Simulation summary

When BaB6O10 (space group P21) is calculated with r2SCAN meta-GGA, the theoretical density is 4.19 g/cm^3, the ΔE vs. competing phases is 21 meV/atom and the E_coh is 6.69 eV/atom.
We ran r²SCAN+rVV10 on tetragonal cesium tin bromide and found that its net magnetic moment μ is 0.00 μB/atom.
When Sr2Rh5B4 (space group Fmmm) is calculated with r2SCAN meta-GGA, the theoretical density is 7.76 g/cm^3, the ΔE vs. competing phases is 1 meV/atom, the E_coh is 5.69 eV/atom and the DOS at EF is 0.41 per eV per atom.
When CsVI3 (space group P63/mmc) is calculated with DFT (PBE), the net magnetic moment μ is 0.00 μB/atom.
When cesium hexafluorobromate (space group R-3) is calculated with HSE06 hybrid DFT, the calculated min. direct gap is 5.24 eV.
We ran r2SCAN meta-GGA on Sc3Ir10Ga7 (space group C2/m) and found that its ΔHf is -0.69 eV/atom.
We ran r2SCAN meta-GGA on CsCrICl2 (space group I4/mcm) and found that its largest local moment is 3.47 μ_B, its magnetisation μ0M is 0.30 T, its unsigned degree of spin polarisation at EF is 100 % and its energetic preference for ferromagnetism over the lowest-lying alternative ordering is 11 meV per magnetic atom.
When RbCH4(HF2) (space group Imm2) is calculated with r²SCAN+D3, the theoretical density is 2.27 g/cm^3 and the ΔE vs. competing phases is 38 meV/atom.
When Cs2MnTiBr6 (space group P4/mmm) is calculated with r²SCAN+U+rVV10, the ΔHf is -1.67 eV/atom.
We ran r²SCAN+U on Fe3O3(OH)2 (space group P21/m) and found that its theoretical density is 4.32 g/cm^3 and its ΔE vs. competing phases is 52 meV/atom.
We ran r²SCAN+D4 on GeS2Br6F6 (space group P-1) and found that its ΔE vs. competing phases is 69 meV/atom.
We ran r²SCAN+rVV10 on RbLiSiP2 (space group P4222) and found that its calculated energy band gap is 1.56 eV.